Simulation summary

silicon, Al–Cr defect pair (Al_Si–Crᵢ), charge +1, spin 2, about Cs symmetry, nucleus: Si with 3 Si at 2.35 to 2.37 Å, 1 Al at 2.55 Å and 1 Cr at 2.65 Å, 2.65 Å from the atom with the most spin, mean of 2 alike by hybrid DFT (HSE06) (remark: the isotropic part lacks core polarization) -> isotropic HFCC of ²⁹Si 8.00 MHz, ²⁹Si anisotropic hyperfine parameter b (with A∥ = a + 2b) 2.33 MHz
4H-silicon carbide, N–N defect pair (Nᵢ–Nᵢ), 4H polytype, charge -1, spin 1/2, about C1 symmetry, nucleus: Si with 4 C at 1.84 to 1.89 Å, 2.52 Å from the atom with the most spin by r²SCAN on HSE06 geometries (remark: this charge is never the stable one; the isotropic part lacks core polarization) -> isotropic HFCC of ²⁹Si -98.4 MHz, ²⁹Si anisotropic hyperfine parameter b (with A∥ = a + 2b) -9.13 MHz